DFT results

As measured, CaSnO3 (Pnma) has a bulk modulus of 163 GPa (GdFeO3-type perovskite, isothermal, from high-pressure compression). RPBE gives CaSnO3 (space group #62) a bulk modulus of 131 GPa.